r2SCAN predicts that Y3GaO6 in Cmc21 has an average volume per atom of 13.3 Å³ per atom.
HSE06+D3(BJ) gives SOCl2 in P21/m (remark: without LO-TO splitting) a top zone-centre optical mode of 1273 1/cm.
PET-MAD-S 1.6 (machine-learned potential) predicts that cesium aluminum silicide (CsAlSi) in P-6m2, no. 187 has a min. optical phonon freq. at Γ (imag. as negative) of 77.37 1/cm.
r2SCAN gives Cu7In intermetallic in Fm-3m, no. 225 a D(E) averaged from about 0.2 eV below to about 0.2 eV above E_F of 0.229 states/eV per atom.